Calculated properties

| crystal | symmetry | theory | result |
|---|---|---|---|
| CaZn3Al4 | P4/mmm | HSEsol | density of states within about 0.2 eV of the Fermi level 0.305 states/eV per atom |
| KAlGeO4 | #82 | SOGGA11 | mean electron mass 0.53 m_e |